Calculated properties

## Al(CH3CH(CH2)CH3)3 adsorbed on Al-terminated RuAl(100) precovered with 2.5 (Cp) per nm², periodic surface cell of 1.61 square nanometres
r²SCAN+rVV10//rev-vdW-DF2 results
remark: the same calculation in rev-vdW-DF2 missed its lab check on clean surfaces
adsorption energy (negative if bound): -1.01 eV

## a-InGaZnO (In:Ga:Zn = 3:2:1), O atom (bonded to 3 In and 1 Ga at 2.02 to 2.35 Å), defect-free, melt-quenched sample 5
HSE06 on r²SCAN geometries results
remark: such values missed their lab check; a learned potential made the glass; the sign means little, as η is near 1
quadrupole coupling C_Q of ¹⁷O: 3.33 MHz

## ordered Hf0.5Zr0.5O2 (Pc), Al(Zr)-W(Hf), atomically ordered alloy, global-minimum geometry for each charge state q
HSE06 hybrid DFT results
remark: not checked against measurements
relaxation volume (charge +1, Fermi level at the valence band top): -7.3 Å³
relaxation volume (charge +1, Fermi level at the conduction band bottom): -5.5 Å³
slope of the formation energy with tensile biaxial strain in the (001) plane (charge +1, Fermi level at the valence band top): 120 meV/%
slope of the formation energy with tensile strain under uniaxial stress along [100] (charge +1, Fermi level at the valence band top): -53 meV/%

## silicon (amorphous, hydrogenated, 10 at.% H, cell formula H12Si108), reaction Si-Si + CH3OH → Si-OCH3 + H-Si of one molecule with one Si-Si bond, at one 2.43 Å bond picked for a low product, with the attacked Si bonded to 4 Si, and the leaving Si to 4 Si at angles of 62°, 91° and 119° to the bond
r²SCAN+rVV10 results
remark: barely checked against measurements; a learned potential made the glass; other bonds change too; probably about 0.2 eV too low, to judge by coupled cluster on molecules; next to no barrier is left with zero-point energy; a higher saddle may lie on the way
activation barrier (from the molecule's lowest state beside the bond): 0.09 eV

## 2H-WS2 (P63/mmc) with Se on 6.25% of the S sites (2.3×10²¹ cm⁻³), bulk layered crystal, periodic array of neutral dopants, at the undoped r2SCAN+rVV10 lattice, no spin-orbit coupling
TASK on r²SCAN+rVV10 geometries results
remark: not checked against measurements
number of free carriers per dopant in the host's bands: 0.00

## diamond cubic Si (Fd-3m), Al on Si's site next to interstitial C, net spin 0 μB at charge +1 and 1 μB at charge 0, in a metastable form at charge +1
HISS results
remark: the same atoms are lower as another defect; one charge would lose its carrier to a band; such values missed their lab check
relaxation energy (charge +1, from the geometry of charge 0): 0.08 eV
Huang Rhys factor (charge +1, from the geometry of charge 0): 3.8
effective phonon energy (charge +1, along the +1/0 configuration coordinate): 21 meV
relaxation energy (charge 0, from the geometry of charge +1): 0.10 eV
Huang Rhys factor (charge 0, from the geometry of charge +1): 4.2
effective phonon energy (charge 0, along the +1/0 configuration coordinate): 23 meV

## rutile GeO2 (P42/mnm), Zn(Ge), charge +1, spin 3/2, about C2h symmetry, nucleus: O with 2 Ge at 1.84 to 1.89 Å and 1 Zn at 1.95 Å, 2.53 Å from the atom with the most spin, mean of 2 alike
r²SCAN on HSE06 geometries results
quadrupole coupling eQVzz/h of ¹⁷O: 8.54 MHz
net spin on the atom (in its Voronoi cell): 0.207 electrons

## second transition state in the aqueous cleavage of the Si-O bond of Si-OH at a corner of the cube Si8O12, whose other corners bear H (a cluster model of SiO2) by OH⁻, 3 further explicit waters, etchant at 1 mol/L, associative path; at this point: Si-O breaks and H transfer
B3LYP-D4/C-PCM results
Si-O distance (bond to the leaving group): 2.450 Å
magnitude of the imaginary frequency: 189 cm-1

## a-In-Ga-O (cation ratio In:Ga = 1:2), O atom (bonded to 2 In and 1 Ga; 2.08 Å from the defect) at an O vacancy with two H 3.5 and 4.1 Å away (charge 0; as two H on metals; the missing O was bonded to 1 In and 2 Ga; the metals nearest to the vacant site are Ga at 2.0 Å, In at 2.0 Å, Ga at 2.3 Å, In at 3.0 Å and In at 3.5 Å)
HSE06 on r²SCAN geometries results
remark: such values missed their lab check; a learned potential made the glass
quadrupole coupling C_Q of ¹⁷O: 4.29 MHz

## β-Ga2O3 (C2/m), C(O)-Si(Ga), -1 charge state, O site with CN = 4 and Ga site with CN = 4, Cs symmetry
RPBE at r²SCAN's lattice results
mean distance from Si to 3 O neighbours (for the defect's Si): 1.694 Å
bond length C-Si (at the defect): 1.760 Å

## SiH2Cl2 adsorbed on Si-terminated TaSi2(10-12) precovered with 7.9 CH3 per nm², 1.53 nm² cell
r²SCAN+rVV10//rev-vdW-DF2 results
remark: the same calculation in rev-vdW-DF2 missed its lab check on clean surfaces; the surface itself rearranges; an adsorbed state may be short-lived; it may split as it lands; the layer has a lower arrangement that the search missed; it binds differently on the clean surface
change in adsorption energy from the clean surface (positive if weaker): 0.34 eV

## shorted capacitor of wurtzite Al0.67Sc0.33N (0001) on Pt(111) and under Pd(111), 8 cation planes thick, ordered alloy with zigzag chains of the rarer cation, fcc Pt and fcc Pd strained to fit the film, abrupt single-domain model, polarized away from the top interface
PBEsol on r²SCAN+rVV10 geometries results
remark: the same calculation in HSE06 missed its lab check
electron barrier (interface that the polarization points away from): 1.72 eV
electron barrier (interface that the polarization points toward): 1.82 eV
hole barrier (interface that the polarization points away from): 1.09 eV
hole barrier (interface that the polarization points toward): 0.99 eV

## zircon (ZrSiO4), Rh(Zr), under the most favourable growth conditions for the dopant, Δμ_Rh = -0.32 eV and Δμ_Zr = -8.92 eV relative to the elemental phases
r²SCAN with HSE06 band edges results
remark: not checked against measurements
formation energy with Fermi level in mid gap: 2.38 eV

## gas-phase dissociative electron attachment e⁻ + SiF2(NHtBu) → SiF(NHtBu)⁻ + F
CCSD(T)//ωB97X-D3(BJ) results
remark: not checked against measurements
thermochemical threshold energy at 0 K: 4.78 eV

## the reaction CH3OH* → CH3* + OH* on Ru(0001) precovered with 2.9 PF3 per nm², 1.02 nm² cell
RPBE//rev-vdW-DF2 results
remark: not checked against measurements
reaction energy (each species adsorbed separately): -0.38 eV

## amorphous In-Zn oxide (In:Zn = 1:5), O atom (bonded to 2 In and 3 Zn; 3.82 Å from the defect) at an O vacancy with one H 2.7 Å away (charge -1; as H on metal; the missing O was bonded to 4 Zn; the metals nearest to the vacant site are Zn at 1.6 Å, Zn at 1.7 Å, Zn at 1.7 Å, Zn at 2.8 Å and Zn at 3.1 Å)
r2SCAN meta-GGA results
remark: such values missed their lab check; a learned potential made the glass; metals trap two of the electrons, and in HSE06 such forms are almost never as stable as charge +1
quadrupole coupling C_Q of ¹⁷O: -1.26 MHz
field-gradient asymmetry η: 0.25

## hydroxylated monoclinic ZrO2(-111), with 4.5 bridging OH per nm², C atom (bonded to 3 H and C) of intact adsorbed SiMe3(OEt), coverage 0.75 per nm²
PBEsol ΔSCF on r²SCAN+rVV10 geometries results
remark: not checked against measurements; a bond of the surface opens
core-level C 1s binding-energy shift (relative to C bonded to 3 H and C in gaseous SiMe3(OEt)): -0.32 eV

## an O vacancy near the interface of orthorhombic HfO2(100) on amorphous SiO2, 3.0 Å into the orthorhombic HfO2 from interface 1, at a site bonded to 4 Hf
HISS results
remark: one site in one model; the same calculation in HSE06 missed its lab check
transition level above valence band of orthorhombic HfO2 (+2/+1): 4.75 eV
transition level above valence band of orthorhombic HfO2 (+1/0): 4.87 eV
transition level above valence band of orthorhombic HfO2 (0/-2): 6.18 eV

## a shorted capacitor of polar (Pca21) Hf0.5Zr0.5O2 (001) between Si-ended CoSi2(001) electrodes, 8 cation planes thick, ordered alloy, fluorite-type CoSi2 strained to fit the film, abrupt single-domain model, polarization counted from cubic fluorite, with 1/2 O removed for each outermost cation at its top interface
RPBE on r²SCAN+rVV10 geometries results
remark: not checked against measurements; the electrode is strained by up to 5.1%
difference between the polarities in the two interfaces' mean electron barrier (polarized up minus down): -0.26 eV
energy difference between the polarities (polarized up minus down): 0.09 J/m²

## WC (P-6m2), WC prototype, [10-10] compression, all other stresses zero
r2SCAN meta-GGA results
strain energy (at 0.8% compressive strain): 1.4 meV/atom
strain energy (at 2% compressive strain): 8.6 meV/atom
strain energy (at 4% compressive strain): 35.5 meV/atom
strain energy (at 6% compressive strain): 82.3 meV/atom
strain energy (at 8% compressive strain): 151.4 meV/atom
strain energy (at 10% compressive strain): 243.6 meV/atom

## Hf–N bond cleavage in Hf(OH)3-NHHf(OH)3 (a cluster model of the oxidized hafnium nitride surface) by F⁻ in aqueous solution, with 3 extra explicit water molecules and 1 M etchant, route where the new group first attaches to the metal
ωB97M-V/SMD//B3LYP-D4 results
remark: this method missed its lab check; the metal has fewer neighbors than in many solids, so may react far more easily than its film; the metal may hold too few waters; ωB97M-V's barriers on metals are below measured ones; forms with a further bridge, which can be much lower, were left out
Gibbs energy barrier at 25 °C (largest rise from the reactants or any minimum reached first): 62.3 kJ/mol
log10 of the Eyring rate per bond in s⁻¹ (25 °C, 1 mol/L of etchant): 1.9

## the product complex of the gas-phase ligand exchange Ir(hfac)(CO)2 + Zn(C2H5)2 → Ir(C2H5)(CO)2 + Zn(C2H5)(hfac), singlet; hfac: hexafluoroacetylacetonate
ωB97X-D3(BJ) results
Zn-O distance (bond that the reaction forms): 2.04 Å
Zn-O Mayer bond order (bond that the reaction forms): 0.36

## a-In-Ga-O (cation ratio In:Ga = 2:1), In atom (bonded to 6 O at 2.09 to 2.27 Å), defect-free, melt-quenched sample 5
r2SCAN meta-GGA results
remark: such values missed their lab check, which had only other elements; a learned potential made the glass
quadrupole coupling C_Q of ¹¹⁵In: -83 MHz
field-gradient asymmetry η: 0.77

## pristine Au(111), ordered monolayer of the carboxylic acid C7HF5O2 (R-COOH → RCOO* + ½ H2, R = pentafluorophenyl), areal density 3.43 nm⁻², 2-molecule supercell
r²SCAN+rVV10 on rev-vdW-DF2 geometries results
remark: not checked against measurements; without the herringbone reconstruction
reaction energy per molecule (from the uncoated surface and the gas, negative if favourable): -0.31 eV
work function of the uncoated surface: 5.29 eV